Simulation summary

| formula | case | method | remark | formation energy per metal atom (reference: bulk metal) [eV] | Eb/n relative to isolated gas-phase atoms (positive = bound) [eV] | binding energy relative to separate adsorbed clusters of 3 and 2 atoms (positive if bound) [eV] |
|---|---|---|---|---|---|---|
| 5-atom copper cluster adsorbed on the (2×1)-reconstructed Si(100) surface passivated by one NH2 and one H per dimer, with all NH2 aligned on one side of the row | most stable configuration found, no reaction with the surface | r2SCAN+rVV10 | this method missed its lab check; may include a change of the surface itself; an atom lies within the surface; rests on an intact structure that is metastable against reacting with the surface | 1.15 | 2.99 | 0.93 |